{"formula": "MoS4W", "sg": "P-6m2, #187", "case": "point defect Vac_W^0, 24-atom simulation cell", "xc": "DFT (PBE)", "computed HOMO-LUMO gap [eV]": 0.000}
{"formula": "MoSTe", "sg": "P3m1, #156", "xc": "HSE06 hybrid DFT", "computed HOMO-LUMO gap [eV]": 0.096}
{"formula": "3R-indium monoselenide", "case": "point defect Hg_In (site 2 of 2), 1 out of 14", "xc": "PBE+D3(BJ)", "computed HOMO-LUMO gap [eV]": 0.000}
{"formula": "GeSi", "sg": "P3m1, #156", "case": "point defect Vac_Si^0 (site 2 of 4), 32-atom simulation cell", "xc": "r2SCAN meta-GGA", "computed HOMO-LUMO gap [eV]": 0.000}
{"formula": "2H-tungsten disulphide", "sg": "P63/mmc, #194", "case": "point defect N_S, biaxial ε_∥ = +2% on (0001), doping level 1/16", "xc": "r2SCAN meta-GGA", "computed HOMO-LUMO gap [eV]": 0.000}
{"formula": "Ga2AlNAs2", "sg": "Pm", "case": "neutral Al interstitial, 24-atom cell", "xc": "r2SCAN meta-GGA", "computed HOMO-LUMO gap [eV]": 0.000}
{"formula": "AsIn2P", "sg": "R3m, #160", "case": "+3% biaxial strain in the (0001) plane ({111} of the parent cubic lattice)", "xc": "revTPSS", "computed HOMO-LUMO gap [eV]": 0.058}
{"formula": "AsGa6Sb5", "sg": "Cm, #8", "xc": "revPBE", "computed HOMO-LUMO gap [eV]": 0.022}